Computed values

Compound	Symmetry	Case	Theory	Surface energy [J/m2]
HfV₄₇N₂₄	Cm, #8	(0 1 0) surface plane	r2SCAN	3.03
Rh2BiSb	P-6m2	(21-30) surface	r2SCAN+rVV10	1.31
YIrSi₃	I4mm, #107	(1 0 2) surface plane	r2SCAN	1.51
V₃Mn₄Al	Pmmm, #47	(1 1 2) surface plane	r2SCAN	2.08